First-principles data

Al6Cu2CoRh (space group #156), point defect Hg_Al (next to 6 Al, 1 Co, 1 Cu and 3 Rh), 1 in every 18 substituted
functional: SevenNet-0 (machine-learned potential)
substitution energy: 1.59 eV

orthorhombic indium monosulfide
functional: WC
remark: doubtful: it includes the strain energy of another functional's geometry
energy of formation: -0.54 eV per atom
observed: formation enthalpy = -33.6 kcal/mol (298 K, combustion calorimetry)

CuAg2Mg (space group #119), (100) slab, film thickness 9.8 Å
functional: r²SCAN
density of states within about 0.2 eV of the Fermi level: 0.347 states/eV per atom

Nb2Ta3 (space group #139), neutral point defect Nb_Ta (next to 8 Nb), Nb-rich environment, 25 atoms per supercell
functional: PBEsol
defect formation energy: -0.03 eV